α-cristobalite SiO2(101) surface with 4.9 single silanols/nm², etch step (*CH2)2(*O)SiF + HF(g) → (*CH2)2SiF2 + *OH (HF breaking the Si-O back bond; CH2 in place of two of the site's O neighbours), 1.63 nm² surface cell / HSE06-D3(BJ)//r2SCAN+rVV10 (remark: not checked against measurements) / pre-reaction adsorption energy (negative = favorable): -0.63 eV / ΔE (separated reactants → product): -0.04 eV
otherwise Br-passivated Si(001)-2×1 surface, reaction SiH4(g) → SiH3* + H* (dissociative adsorption) at the two atoms of one dimer (bare Si and bare Si), 2.36 nm² surface cell / HSE06-D3(BJ)//r2SCAN+rVV10 with a CCSD(T) cluster correction (remark: not checked against measurements) / adsorption energy prior to reaction, negative for binding: -0.54 eV / reaction energy ΔE, separated reactants → product: -2.38 eV
hydroxylated monoclinic HfO2(-111) with 2.3 terminal and 2.3 bridging OH/nm², reaction O-H* + HfCp(NMe2)3 → O-Hf(C5H5)(NMe2)2* + HNMe2 (first ligand exchange), 1.31 nm² surface cell / RPBE//r2SCAN+rVV10 (remark: not checked against measurements) / adsorption energy prior to reaction, negative for binding: 2.41 eV / ΔE_rxn from the separated reactants to the separated products, at the most favourable site found: -0.43 eV
F-terminated m-ZrO2(-111) (18.0 F nm⁻²), ligand transfer F* + SiHCl(CH3)2 → Cl* + SiHF(CH3)2, which hands Cl to a top Zr atom (originally bonded to 5 F and 3 O), 1.33 nm² surface cell / ωB97M-V//r2SCAN+rVV10 (remark: not checked against measurements; the starting site has a lower form; the surface is metastable, as it has a lower form) / pre-reaction adsorption energy, negative for a bound state: -0.69 eV / reaction energy from the separated reactants to the adsorbed products, before desorption: 0.34 eV
OH-covered bixbyite In2O3(111), bridging OH site density 3.4 per nm², reaction O-H* + Ti(OiPr)4 → O-Ti(OiPr)3* + iPrOH (first ligand exchange), 1.78 nm² surface cell / r2SCAN+rVV10 (remark: not checked against measurements) / adsorption energy prior to reaction, negative for binding: -2.38 eV / ΔE_rxn from the separated reactants to the separated products: -1.43 eV / ΔE_rxn from the separated reactants to the separated products, at the most favourable site found: -1.78 eV / reaction energy from separated reactants to adsorbed products, before desorption: -2.93 eV / energy cost of desorbing the gaseous product from the surface: 1.50 eV
β-Si3N4(0001) with 6.0 NH2 and 6.0 NH per nm², etch step (*N)2(*NH)Si(SH) + H2O(g) → (*N)2Si(OH)(SH)···*NH2 (H2O adding across the Si-N back bond (to *NH)), 1.50 nm² cell / HSE06-D3(BJ)//r2SCAN+rVV10 with a ωB97M-V cluster correction (remark: not checked against measurements) / pre-reaction adsorption energy (negative = favorable): -0.40 eV / ΔE (separated reactants → product): 0.79 eV
bare NiSi(010) surface, indexed in Pnma with b as the shortest axis, etch step SF6(g) → 2 F (each on 1 Si) + SF4 (on 1 Ni), where the SF4 is held only through its F, with no bond from its S to the surface (SF6 breaking its S-F bond), 1.13 nm² surface cell / RPBE//r2SCAN+rVV10 (remark: not checked against measurements; the surface is metastable, as it has a lower form) / pre-reaction adsorption energy, negative for a bound state: 0.15 eV / ΔE_rxn (separated reactants → product): -4.51 eV
hydroxylated (0001) surface of α-Al2O3 with a bridging OH density of 15.3 nm⁻², reaction (O)2AlEt* + H2O → (O)2Al(OH)* + C2H6 (co-reactant's ligand exchange; following O-H* + AlEt3 → O-AlEt2* + C2H6 and then O-H* + O-AlEt2* → (O)2AlEt* + C2H6; the grafted Al is bonded to one Al, two O and one OH of the surface), 1.37 nm² surface cell / HSE06-D3(BJ)//r2SCAN+rVV10 (remark: not checked against measurements) / adsorption energy prior to reaction, negative for binding: -0.66 eV / ΔE_rxn from the separated reactants to the separated products: -0.92 eV / ΔE_rxn from the separated reactants to the separated products, at the most favourable site found: -1.35 eV / reaction energy from separated reactants to adsorbed products, before desorption: -1.24 eV / energy cost of desorbing the gaseous product from the surface: 0.31 eV
Cl-terminated Si0.75Ge0.25(001)-(2×1), pseudomorphically strained to Si (−1.0%), reaction SiCl2(g) + Cl* → SiCl3* (insertion in a surface bond) at a surface Si atom, 2.36 nm² surface cell / r2SCAN+rVV10 (remark: not checked against measurements; one random arrangement of the alloy) / adsorption energy prior to reaction, negative for binding: -0.27 eV / reaction energy ΔE, separated reactants → product: -1.71 eV
(100) face of β-ZrF4, ligand transfer F* + BCl3 → Cl* + BFCl2, which hands Cl to a top Zr atom (originally bonded to 6 F; already with 2 Cl in place of as many F), 1.54 nm² surface cell / HSE06-D3(BJ)//r2SCAN+rVV10 (remark: not checked against measurements) / pre-reaction adsorption energy, negative for a bound state: -0.48 eV / reaction energy from the separated reactants to the adsorbed products, before desorption: 0.33 eV
amorphous InGaZnO4 with 6.9 OH per nm², reaction O-H* + AlMe3 → O-AlMe2* + CH4 (first ligand exchange), 1.16 nm² cell / RPBE//r2SCAN+rVV10 (remark: not checked against measurements; one patch of a glass that a learned potential made) / adsorption energy prior to reaction, negative for binding: -0.75 eV / ΔE_rxn from the separated reactants to the separated products: -2.33 eV / ΔE_rxn from the separated reactants to the separated products, at the most favourable site found: -2.60 eV / reaction energy from separated reactants to adsorbed products, before desorption: -2.17 eV / energy cost of desorbing the gaseous product from the surface: -0.15 eV
bare CoSi2(111), ending in a Si-Co-Si trilayer, etch step NF3(g) → F (on 1 Si) + NF2 (near the surface, with no covalent bond to it) (NF3 breaking its N-F bond), 1.10 nm² cell / RPBE//r2SCAN+rVV10 (remark: not checked against measurements) / pre-reaction adsorption energy, negative for a bound state: 0.07 eV
otherwise H-covered Si(001)-2×1 with rebonded SB steps, reaction AsH3(g) → AsH2* + H* (dissociative adsorption) at two neighbouring rebonded atoms at a step's foot (bare Ge and bare Ge), 4.73 nm² cell / r2SCAN+rVV10 (remark: not checked against measurements) / adsorption energy prior to reaction, negative for binding: -0.72 eV / reaction energy ΔE, separated reactants → product: -2.18 eV
clean Si(001)-2×1 with a single C atom immediately beneath the site, reaction BH3(g) → BH2* + H* (dissociative adsorption) at the two atoms of one dimer (bare Si and bare Si), 2.36 nm² surface cell / rev-vdW-DF2//r2SCAN+rVV10 (remark: not checked against measurements) / adsorption energy prior to reaction, negative for binding: -2.17 eV / reaction energy ΔE, separated reactants → product: -2.08 eV
clean 2×1-reconstructed Si(001) surface with one As atom at the nearest like surface site to which the reaction site is not bonded, reaction SiH4(g) → SiH3* + H* (dissociative adsorption) at the two atoms of one dimer (bare Si and bare Si), 2.36 nm² surface cell / RPBE//r2SCAN+rVV10 (remark: not checked against measurements) / adsorption energy prior to reaction, negative for binding: 0.16 eV / reaction energy ΔE, separated reactants → product: -1.75 eV
otherwise H-covered diamond(001)-2×1, reaction H(g) + CH3* → CH2* + H2(g) (abstraction by a radical) at a surface C atom, with an H-terminated C neighbour, 1.01 nm² supercell / RPBE//r2SCAN+rVV10 (remark: not checked against measurements) / adsorption energy prior to reaction, negative for binding: 0.08 eV / ΔE_rxn from the separated reactants to the separated products: -0.35 eV / reaction energy from separated reactants to adsorbed products, before desorption: -0.34 eV / energy cost of desorbing the gaseous product from the surface: -0.02 eV
clean (0001) surface of Ru, reaction Ta(NMe2)5 → Ta(NMe2)4* + NMe2* (dissociative adsorption), 1.01 nm² surface cell / r2SCAN+rVV10 (remark: not checked against measurements) / adsorption energy prior to reaction, negative for binding: -2.38 eV / energy of reaction from isolated reactants to product, at the best site identified: -3.79 eV
GaN(10-10) with adsorbed NH2 (one per top Ga) and H (one per top N), reaction N-H* + GaMe3 → N-GaMe2* + CH4 (first ligand exchange), 0.99 nm² surface cell / rev-vdW-DF2//r2SCAN+rVV10 (remark: not checked against measurements) / adsorption energy prior to reaction, negative for binding: -0.92 eV / ΔE_rxn from the separated reactants to the separated products: -1.15 eV / ΔE_rxn from the separated reactants to the separated products, at the most favourable site found: -1.56 eV / reaction energy from separated reactants to adsorbed products, before desorption: -1.32 eV / energy cost of desorbing the gaseous product from the surface: 0.17 eV
clean (110) surface of GaAs, reaction Al(CH3)3(g) → Al(CH3)2* + CH3* (dissociative adsorption; Al(CH3)2 goes to the Ga atom and CH3 to the As atom) at two top atoms that surface each other across a trough (bare Ga and bare As), 1.35 nm² surface cell / HSE06-D3(BJ)//r2SCAN+rVV10 (remark: not checked against measurements) / adsorption energy prior to reaction, negative for binding: -1.42 eV / reaction energy ΔE, separated reactants → product: -0.19 eV
hydrogen-terminated germanium (111) with one Ge-H bond per top-layer atom, etch step (*Ge)3Ge(OH) + HF(g) → (*Ge)2GeF(OH) + *GeH (HF breaking the Ge-Ge back bond), 1.25 nm² surface cell / RPBE//r2SCAN+rVV10 (remark: not checked against measurements; a structure isn't fully relaxed) / pre-reaction adsorption energy (negative = favorable): -0.27 eV / ΔE (separated reactants → product): 0.75 eV
bare WC(0001), ending in W, etch step HF(g) → F (on 1 W) + H (on 3 W) (HF breaking its H-F bond), 0.88 nm² surface cell / RPBE//r2SCAN+rVV10 (remark: not checked against measurements) / pre-reaction adsorption energy, negative for a bound state: -0.05 eV / ΔE_rxn (separated reactants → product): -1.46 eV
monolayer MoS2, with one top S in 16 missing, etch step SF6(g) → F (on 3 Mo) + SF5 (near the surface, with no covalent bond to it), where the SF5 is held as an anion (SF6 breaking its S-F bond), 1.40 nm² cell / HSE06-D3(BJ)//r2SCAN+rVV10 (remark: not checked against measurements) / pre-reaction adsorption energy (negative = favorable): -0.34 eV / ΔE (separated reactants → product): -0.63 eV
clean (101) surface of anatase TiO2, etch step *TiF2 + HF(g) → *TiF2-F + H (on 1 O) (HF splitting its H-F bond; once the site has reacted with 2 HF), 1.16 nm² surface cell / r2SCAN+rVV10 (remark: not checked against measurements) / pre-reaction adsorption energy, negative for a bound state: -0.75 eV / ΔE_rxn (separated reactants → product): -0.45 eV
bare Pt(111), reaction Ru(dmbd)(CO)3 → C9H9O3Ru* + H* (dissociative adsorption; dmbd = 2,3-dimethylbutadiene), 1.07 nm² cell / RPBE//r2SCAN+rVV10 (remark: not checked against measurements; its electronic state is in doubt) / adsorption energy prior to reaction, negative for binding: 0.08 eV / reaction energy ΔE, separated reactants → product: 0.51 eV